DFT results

bare TiN(100), surface Ti atom (bonded to 5 N, and to Si of the adsorbate; 0.1 Å below the adsorbate-free surface's top heavy atom) beside intact adsorbed SiCl2, coverage 0.86 per nm²; r2SCAN+rVV10; distance from Ti to its nearest bonded N neighbour 1.99 Å; d_max(Ti–N) 2.31 Å; surface–adsorbate Ti–Si bond length 2.48 Å